First-principles data

otherwise H-passivated (110) surface of Si, band of the antisymmetric deformation of GeH3 bonded to Ge (2 modes per cell) at the reacting site after the step GeH4(g) → GeH3* + H* (at two bonded surface atoms (bare Ge and bare Ge)), 1.3 nm² cell by r2SCAN+rVV10 (remark: not checked against measurements; the product may have lower forms) → infrared intensity (per cell, field normal to the surface) 2.7 km/mol
substitutional P on the Si sublattice with added H, close to the interface of SiO$_{2}$ on Si(001) (model 3), 0.3 Å into the Si from interface 1 by HISS (remark: one site in one model; the passivant doesn't stay bonded at the defect; not checked against measurements) → binding energy (positive if bound) relative to a free H atom (charge 0 before and after) 4.09 eV, binding energy (positive if bound) relative to a free H atom (Fermi level at the VBM of Si) 2.73 eV, binding energy (positive if bound) relative to a free H atom (Fermi level at mid-gap of Si) 3.43 eV, binding energy (positive if bound) relative to a free H atom (Fermi level at the CBM of Si) 4.09 eV
outward diffusion of N at the ferromagnetic Ni(111) surface, 2.1 N atoms/nm², from its most stable site 2.15 to 4.3 Å deep to that up to 2.15 Å deep by BEEF-vdW on rescaled rev-vdW-DF2 geometries (remark: the same calculation in rev-vdW-DF2 missed its lab check) → overall barrier (without zero-point energy) 1.51 eV
surface reaction Si$_{2}$H$_{6}$_ad → SiH$_{3}$SiH$_{2}$_ad + H_ad on Si-terminated WSi$_{2}$(112) (tetragonal phase) in the presence of 8.0 coadsorbed Cl per nm², 1.24 nm² cell by RPBE//rev-vdW-DF2 (remark: the layer has a lower arrangement that the search missed; the saddle has no imaginary mode on a rigid slab; the surface itself rearranges; may include a further rebuilding of the surface; it binds differently on the clean surface) → energy of the transition state less that on the clean surface, both relative to the gas 1.13 eV
4H-SiC (11$\bar{2}$0) surface with the remaining sites H-covered, reaction N2(g) → N2* (addition to dangling bonds; one N atom bonds to each site) at two top atoms that face each other across a trough (bare Si and bare C), 1.07 nm² cell by HSE06-D3(BJ)//r2SCAN+rVV10 (remark: not checked against measurements) → reaction energy (from the separated reactants to the product) -0.62 eV
heavily Se-doped In$_{2}$O$_{3}$ (Ia-3) with 3.12% substitution on the In sublattice (9.5×10²⁰ cm⁻³), periodic array of neutral dopants, site beside 6 O, at the undoped r2SCAN lattice, site symmetry 1, no spin-orbit coupling by r²SCAN (remark: not checked against measurements; another form is close in energy, and other methods may prefer it) → shift on doping of the lowest level into which the valence band edge splits -0.190 eV, spectral weight of the lowest level into which the valence band edge splits 29 %, shift on doping of the second-lowest level into which the valence band edge splits 0.047 eV, spectral weight of the second-lowest level into which the valence band edge splits 54 %
niobium(III) nitride in P$\bar{6}$m2, #187, Ag on the N site by r²SCAN → Bader charge of Ag -0.71 e, magnetic moment of Ag 0.16 μB, relaxation volume 16.8 Å³, shortest Ag-Nb distance 2.42 Å, shortest Ag-N distance 2.93 Å
C on O's site near the interface of amorphous SiO2 on amorphous InGaZnO4, 2.5 Å into the amorphous InGaZnO4 from interface 2 by r²SCAN (remark: one site in one model; shallow levels aren't counted; includes a wider rearrangement of the stack) → stable charge with the Fermi level at the VBM of amorphous InGaZnO4 6 e, stable charge with the Fermi level at the CBM of amorphous InGaZnO4 4 e
SiH3SiH2 adsorbed on Ni/Si-terminated NiSi(111) precovered with 1.9 Me-amd per nm², 1.54 nm² cell, Me-amd: N,N'-dimethylacetamidinate by rev-vdW-DF2 (remark: the layer rearranges into a higher form than its reference, and a lower one may exist; the search may have missed a lower arrangement of the layer) → shortest bond from adsorbate Si to surface Si 2.35 Å, longest Si-H bond length within the adsorbate 1.51 Å, Si-Si bond length within the adsorbate 2.36 Å
amorphous In-Ga-Zn-O (In:Ga:Zn = 1:1:4), Ga atom (bonded to 5 O; 3.84 Å from the defect) at an O vacancy (charge 0; the missing O was bonded to 4 Zn; nearest metals Zn at 1.6 Å, Zn at 1.7 Å, Zn at 1.8 Å, Zn at 1.8 Å and Ga at 3.5 Å) by LAK on r2SCAN geometries (remark: such values missed their lab check; a learned potential made the glass) → quadrupole coupling C_Q of ⁷¹Ga -23.5 MHz
hydroxylated monoclinic HfO2(-111), with 2.3 terminal OH and 2.3 bridging OH per nm², reaction O-H* + BBr3 → O-BBr2* + HBr (first ligand exchange), 1.31 nm² cell by r2SCAN+rVV10 (remark: the saddle covers only a later part of the step) → computed gap of the thin slab with its surface states (at the transition state) 4.12 eV
hafnium zirconate in Pc, #7, vacancy-Ga pair (Va$_{O}$–Ga$_{Hf}$), on the O site with 2 Hf + 1 Zr neighbours at a mean 2.11 Å, net spin 0 μB at charge -1 and 1 μB at charge -2 by HISS (remark: the host also self-traps holes; such values missed their lab check) → emission width at 0 K (hole capture at charge -2) 0.40 eV